According to PET-OMat-S (machine-learned potential), cubic Zr<sub>2</sub>MoPd (Fm-3m) has a lowest optical phonon at the zone centre (negative if imaginary) of 148.5 cm⁻¹.
According to GGA-PBEsol, HfCd (P4/nmm) has a resistivity times mean free path, ρλ (along c) of 17.80 10⁻¹⁶ Ω m².
According to GGA-PBEsol, monoclinic Ta<sub>4</sub>Al<sub>3</sub>GaB<sub>4</sub> (Cm) (remark: doubtful: it relaxed to a cell whose proportions differ from the given one's by over 8%) has a density of states within about 0.4 eV of the Fermi level of 0.357 states/eV per atom, a shear modulus (Hill average) of 128.6 GPa, a Young's modulus (Hill average) of 318.4 GPa, a highest zone-centre vibration of the computed cell of 799.6 cm⁻¹, an energy of mixing from TaAlB and TaGaB in the Cmcm structure of -1.096 meV/atom and a Poisson's ratio (Hill average) of 0.238.
At the PBE0 level, rhombohedral CsBrCl<sub>2</sub> (R-3m) (remark: without LO-TO splitting) shows a highest zone-center phonon frequency of 281 cm⁻¹.
According to PBEsol+D3(BJ), cubic AgBC<sub>4</sub>P<sub>4</sub> (P-43m) (remark: doubtful) has a hole mass (harmonic mean over directions) of 2.320 m_e.
According to HSE06+D3, NbSe2Cl2 (C2/m) (remark: without LO-TO splitting) has a highest zone-center phonon frequency of 366 cm⁻¹.
According to HSE, monoclinic Zr<sub>4</sub>Fe<sub>2</sub>Pd<sub>2</sub>Bi<sub>3</sub>Sb (C2) has a lowest optical phonon at the zone centre (negative if imaginary) of 74.87 cm⁻¹.
At the PBEsol+D3(BJ) level, Au3SF2 (Immm) (+2.4% uniaxial strain along [100], other dimensions held) shows a density of states within about 0.2 eV of the Fermi level of 0.254 states/eV per atom.
At the r²SCAN+SOC level, CaLaRu2Sn2 (P4mm) shows a formation energy of -0.53 eV per atom.
At the RPA@r²SCAN level, rhombohedral Li<sub>4</sub>NBr (R-3m) shows a formation energy of -0.93 eV per atom.
At the GGA-PBEsol level, orthorhombic ordered MnAl<sub>0.5</sub>In<sub>1.5</sub> (Fmmm) shows a volume of 19.2 Å³ per atom.
According to r²SCAN, tetragonal Ba<sub>3</sub>MgAg<sub>2</sub> (P4/mmm) has a density of 4.937 g/cm³, a mean distance to the nearest neighbour of 3.570 Å, a lattice constant a of 4.097 Å, a lattice constant c of 13.07 Å and a mean distance from the Ba site to its first shell of neighbours of 3.764 Å.
According to TASK, orthorhombic ordered ZnSe<sub>0.8</sub>Te<sub>0.2</sub> (Imm2) has a theoretical band gap of 2.45 eV.
At the DFT-LDA level, Nb2P3 (P-6m2) (remark: doubtful: it includes the strain energy of another functional's geometry) shows a formation energy of -0.78 eV per atom.
At the SevenNet-l3i5 (machine-learned potential) level, Ti4InC2Se (P-6m2) shows an elastic constant C44 of 58.69 GPa, a Poisson's ratio (Hill average) of 0.291, a longitudinal speed of sound in a polycrystal of 6.269 km/s, a transverse speed of sound in a polycrystal of 3.406 km/s and an elastic Debye temperature of 464.3 K.
At the r²SCAN+rVV10 level, Pb2BiNbO6 (C2/m) shows a mean electron effective mass of 0.46 electron masses.
At the MS0 level, monoclinic Na<sub>2</sub>AcYS<sub>4</sub> (P2/m) shows a formation energy of -2.00 eV per atom.
According to r²SCAN+SOC, monoclinic RbGeH<sub>2</sub> (C2) has a mean electron effective mass of 0.43 electron masses.
According to r²SCAN+D3(BJ), YAlO3 (Pnma) (remark: without LO-TO splitting) has a highest zone-center phonon frequency of 748 cm⁻¹.
According to r²SCAN-L, tetragonal YPd<sub>3</sub>Ga<sub>4</sub> (P4/mmm) has a formation energy of -0.57 eV per atom.
According to HSE, tetragonal IrCuAl<sub>6</sub> (P4/mmm) (remark: doubtful: it includes the strain energy of another functional's geometry) has a formation energy of -0.30 eV per atom.
According to GGA-PBEsol, Gd5AsSb4 (I4/mmm) (on the lattice of Y5AsSb4) has a mean distance to the nearest neighbour of 2.980 Å and a mean distance from the Gd site to its 6 nearest neighbours of 3.027 Å.
At the r²SCAN level, monoclinic CsLiHfBr<sub>4</sub>Cl<sub>2</sub> (C2) shows a formation energy of -2.00 eV per atom.
At the GGA-PBEsol level, trigonal Ga<sub>4</sub>AlBAs<sub>6</sub> (P3m1) shows an elastic constant C44 of 40.68 GPa, a Poisson's ratio (Hill average) of 0.253, a Vickers hardness (empirical estimate) of 6.742 GPa, a longitudinal speed of sound in a polycrystal of 5.191 km/s, a transverse speed of sound in a polycrystal of 2.986 km/s and an elastic Debye temperature of 356.9 K.